DFT results

## Co1 Ge2 Sm1 (Cmcm), (131) face
DFT (r2SCAN) results
remark: on (131), with the saddle 0.15 eV below the gas
barrier to splitting gaseous NH3 in r2SCAN: 0.00 eV

## ZrNb5C5 (Cm), (131) surface
DFT (r2SCAN) results
remark: on the second side of (131), N next to Zr, H to Nb and Zr
barrier to splitting gaseous NH3 in r2SCAN: 0.15 eV
barrier to splitting adsorbed NH3 in r2SCAN: 1.15 eV
transition-state energy for splitting NH3 in r2SCAN: 0.15 eV

## Fe1 Re2 Si1 (Imm2), (001) face
DFT (r2SCAN) results
remark: on the ReFe side of (001), with the saddle 0.02 eV below the gas
barrier to splitting gaseous NH3 in r2SCAN: 0.00 eV

## As1 Sc4 Te3 (P6$_3$/mmc), (10$\bar{1}$0) face
DFT (r2SCAN) results
remark: on (10−10), with the saddle 0.05 eV below the gas
barrier to splitting gaseous NH3 in r2SCAN: 0.00 eV

## Lu2Cu2Ga3 (Cmmm), (010) surface
DFT (r2SCAN) results
remark: on (010), with the saddle 0.09 eV below the gas
barrier to splitting gaseous NH3 in r2SCAN: 0.00 eV

## Zr2MoIn (P4/mmm), (001) surface
DFT (r2SCAN) results
remark: on the Zr side of (001), with the saddle 0.22 eV below the gas
barrier to splitting gaseous NH3 in r2SCAN: 0.00 eV

## CrB-type NbB (Cmcm), (111) surface
DFT (r2SCAN) results
remark: on (111), with the saddle 0.31 eV below the gas
barrier to splitting gaseous NH3 in r2SCAN: 0.00 eV

## Sc3 Tl1 (Pm$\bar{3}$m), (100) face
DFT (r2SCAN) results
remark: on the Sc side of (100), with the saddle 0.15 eV below the gas
barrier to splitting gaseous NH3 in r2SCAN: 0.00 eV

## Tb5 Tl1 Zn4 (P4/mmm), (110) face
DFT (r2SCAN) results
remark: on (110), with the saddle 0.13 eV below the gas
barrier to splitting gaseous NH3 in r2SCAN: 0.00 eV

## N2 Ti4 Zn1 (P6$_3$/mmc), (0001) face
DFT (r2SCAN) results
remark: on the Ti side of (0001), with the saddle 0.57 eV below the gas
barrier to splitting gaseous NH3 in r2SCAN: 0.00 eV

## Hf1 Mo1 Si1 (Pnma), (210) face
DFT (r2SCAN) results
remark: on (210), with the saddle 0.47 eV below the gas
barrier to splitting gaseous NH3 in r2SCAN: 0.00 eV

## Co1 Dy1 Si2 (Cmcm), (131) face
DFT (r2SCAN) results
remark: on (131), with the saddle 0.04 eV below the gas
barrier to splitting gaseous NH3 in r2SCAN: 0.00 eV

## Sr6In2O (Fm-3m), (110) surface
DFT (r2SCAN) results
remark: on the first side of (110), with the saddle 0.02 eV below the gas
barrier to splitting gaseous NH3 in r2SCAN: 0.00 eV

## Bi2 Si1 Th3 (Fddd), (010) face
DFT (r2SCAN) results
remark: on (010), with the saddle 0.10 eV below the gas
barrier to splitting gaseous NH3 in r2SCAN: 0.00 eV

## N2 Sc1 Zr2 (R$\bar{3}$m), (01$\bar{1}$5) face
DFT (r2SCAN) results
remark: on (01−15), with the saddle 0.26 eV below the gas
barrier to splitting gaseous NH3 in r2SCAN: 0.00 eV

## Al1 As1 Bi1 In1 (I2$_1$2$_1$2$_1$), (012) face
DFT (r2SCAN) results
remark: on (012), with the saddle 0.31 eV below the gas
barrier to splitting gaseous NH3 in r2SCAN: 0.00 eV

## Ti8CN3 (C2/m), (20-1) surface
DFT (r2SCAN) results
remark: on (20−1), with the saddle 0.71 eV below the gas
barrier to splitting gaseous NH3 in r2SCAN: 0.00 eV